Simulation summary

When Ca₂HfO₄ (#55) is calculated with hybrid DFT (HSE06), the calculated band gap is 5.48 eV.
We ran r²SCAN+rVV10 on the (010) surface of V2Te2O9 (Fdd2) and found that its surface energy is 0.61 J/m2.